According to the study of doping limits (r²SCAN, against HSE06's band edges), stannite Cu2MgSnSe4 has a p-type doping limit above the VBM of 0.21 eV, an n-type doping limit below the conduction band minimum of 0.25 eV and a larger of the n-type and p-type doping limits of 0.25 eV. At the the study of doping limits (r²SCAN, against HSE06's band edges) level, defect chalcopyrite ZnGa2Se4 shows a p-type doping limit above the VBM of 0.68 eV and an n-type doping limit below the conduction band minimum of 0.458 eV. At the the study of doping limits (r²SCAN+rVV10, against HSE06's band edges) level, ZnAl2Te4 (I-4, tetragonal) shows a p-type doping limit above the VBM of 0.50 eV and an n-type doping limit below the conduction band minimum of 0.59 eV. At the the study of doping limits (r²SCAN+rVV10, against HSE06's band edges) level, Mg2HgS3 (Cc, monoclinic) shows a p-type doping limit above the VBM of 0.49 eV and an n-type doping limit below the conduction band minimum of 0.10 eV. According to the study of doping limits (r²SCAN+rVV10, against HSE06's band edges), Rb2Se2S (Cmc21, orthorhombic) has a p-type doping limit above the VBM of -0.30 eV. According to the study of doping limits (r²SCAN, against HSE06's band edges), pyrochlore Lu2Ti2O7 has a p-type doping limit above the VBM of 1.60 eV. According to the study of doping limits (r²SCAN+rVV10, against HSE06's band edges), BiScSe3 (R3m, rhombohedral) has a p-type doping limit above the VBM of -0.23 eV and an n-type doping limit below the conduction band minimum of 0.72 eV. According to the study of doping limits (r²SCAN, against HSE06's band edges), SrSmAlO4 (Cmcm) has a p-type doping limit above the VBM of 1.62 eV and an n-type doping limit below the conduction band minimum of 1.11 eV. According to the study of doping limits (r²SCAN, against HSE06's band edges), ZnInAsTe (Pca21, orthorhombic) has a p-type doping limit above the VBM of 0.06 eV and an n-type doping limit below the conduction band minimum of -0.02 eV. According to the study of doping limits (r²SCAN, against HSE06's band edges), layered perovskite K2SrTa2O7 has a p-type doping limit above the VBM of 1.29 eV. According to the study of doping limits (r²SCAN, against HSE06's band edges), Ag2SnSe2S (Cmc21, orthorhombic) has a p-type doping limit above the VBM of 0.00 eV. According to the study of doping limits (r²SCAN+rVV10, against HSE06's band edges), RaSe2S (P-421m) has a p-type doping limit above the VBM of -0.21 eV. At the the study of doping limits (r²SCAN, against HSE06's band edges) level, TiSnO4 (P-421m, tetragonal) shows a p-type doping limit above the VBM of 1.34 eV and an n-type doping limit below the conduction band minimum of -0.12 eV. According to the study of doping limits (r²SCAN, against HSE06's band edges), YSc2N3 (C2/m) has a p-type doping limit above the VBM of 0.05 eV, an n-type doping limit below the conduction band minimum of -2.16 eV and a minimum of the electron and hole doping limits of -2.16 eV. According to the study of doping limits (r²SCAN, against HSE06's band edges), LuScO3 (P63cm, hexagonal) has a p-type doping limit above the VBM of 0.84 eV. At the the study of doping limits (r²SCAN, against HSE06's band edges) level, inverse spinel Mg2SnO4 (Imma) shows a p-type doping limit above the VBM of 1.85 eV and an n-type doping limit below the conduction band minimum of 0.04 eV. According to the study of doping limits (r²SCAN, against HSE06's band edges), geikielite (MgTiO3) has a p-type doping limit above the VBM of 2.06 eV and an n-type doping limit below the conduction band minimum of 0.32 eV. According to the study of doping limits (r²SCAN, against HSE06's band edges), GeSi2O6 (C2/c, monoclinic) has a p-type doping limit above the VBM of 1.08 eV. At the the study of doping limits (r²SCAN, against HSE06's band edges) level, ScInS3 (Fddd, orthorhombic) shows a p-type doping limit above the VBM of 0.93 eV and an n-type doping limit below the conduction band minimum of 0.18 eV. According to the study of doping limits (r²SCAN+rVV10, against HSE06's band edges), tetragonal SiS2 (I-42d) has a p-type doping limit above the VBM of -0.24 eV. At the the study of doping limits (r²SCAN+rVV10, against HSE06's band edges) level, BaSrZnP2 (Cmc21, orthorhombic) shows a p-type doping limit above the VBM of -0.56 eV, an n-type doping limit below the conduction band minimum of -0.55 eV and a larger of the n-type and p-type doping limits of -0.55 eV. According to the study of doping limits (r²SCAN+rVV10, against HSE06's band edges), ZrSe2S (P21/m, monoclinic) has a p-type doping limit above the VBM of -0.41 eV. At the the study of doping limits (r²SCAN, against HSE06's band edges) level, Cu4TiTe4 (I-42m, tetragonal) shows a p-type doping limit above the VBM of 0.11 eV and an n-type doping limit below the conduction band minimum of 0.62 eV. According to the study of doping limits (r²SCAN, against HSE06's band edges), La4MgSi3O13 (P63, hexagonal) has a p-type doping limit above the VBM of 2.70 eV and an n-type doping limit below the conduction band minimum of 1.15 eV. At the the study of doping limits (r²SCAN+rVV10, against HSE06's band edges) level, Si2S (Cmcm, orthorhombic) shows a p-type doping limit above the VBM of -0.69 eV and an n-type doping limit below the conduction band minimum of -1.18 eV. According to the study of doping limits (r²SCAN+rVV10, against HSE06's band edges), ScOBr (Pmmn) has a p-type doping limit above the VBM of 0.19 eV. According to the study of doping limits (r²SCAN, against HSE06's band edges), Sb6O8S (R-3, rhombohedral) has a p-type doping limit above the VBM of 1.29 eV. According to the study of doping limits (r²SCAN+rVV10, against HSE06's band edges), SrSe2S (P-421m) has a p-type doping limit above the VBM of -0.18 eV. According to the study of doping limits (r²SCAN, against HSE06's band edges), K2PbO2 (P-1) has a p-type doping limit above the VBM of 0.17 eV. According to the study of doping limits (r²SCAN+rVV10, against HSE06's band edges), N2S3O2 (C2/c, monoclinic) has a p-type doping limit above the VBM of -0.23 eV. According to the study of doping limits (r²SCAN, against HSE06's band edges), Cu2Ga2Se3S (C2, monoclinic) has a p-type doping limit above the VBM of -0.31 eV, an n-type doping limit below the conduction band minimum of 0.50 eV and a minimum of the electron and hole doping limits of -0.31 eV. According to the study of doping limits (r²SCAN, against HSE06's band edges), CaO3 (Aea2, orthorhombic) has a p-type doping limit above the VBM of -0.75 eV.